DFT results

Ba2BiTaS6 (R-3, rhombohedral)
functional: HSE06@PBE
computed direct gap E_g,dir: 1.866 eV

MnZnTiO4 (Imma, orthorhombic), uniaxial strain ε = -1.5% along [001]
functional: GGA-PBE
total magnetic moment per atom: 0.70 μB per atom

Hf2ZrTi2N5 (R3m, rhombohedral), biaxial ε_∥ = +1.5%, (0001) plane
functional: DFT-LDA
atomic volume: 10.6 Å³ per atom

CoSb2 (Pnnm)
functional: GGA-PBE
electronic density of states near the Fermi level (within about 0.2 eV): 0.314 states/eV per atom

LaTiSi2 (Pmn21)
functional: DFT-LDA
electronic density of states near the Fermi level (within about 0.2 eV): 0.664 states/eV per atom

GeCSi2O8 (C2, monoclinic)
functional: MACE-MPA-0 (machine-learned potential)
enthalpy of formation: -2.12 eV/atom

β-MoSi2 (P6222), +3.6% biaxial strain in the (0001) plane
functional: GGA-PBE
remark: doubtful: the gap is so narrow that the bands may be crossed or inverted
computed direct gap E_g,dir: 0.331 eV

AgCuS2 (P21/c, monoclinic), biaxial ε_∥ = -1.2%, (001) plane
functional: GGA-PBE
computed energy band gap: 0.00 eV

Fe3Ir4Ni2Si3 (P-3m1, trigonal)
functional: GGA-PBE
spin polarization near E_F: -42.16 %
maximum local spin moment: 2.827 Bohr magnetons

TaSiCSn (P3m1)
functional: GGA-PBEsol
enthalpy of formation: 0.61 eV/atom

InS, isolated sheet, in the unit cell of InSe
functional: GGA-PBEsol
computed energy band gap: 1.25 eV

Ga4Cl7 (R-3m, rhombohedral), at 4 gigapascals
functional: TPSS
electron effective mass: 0.56 m0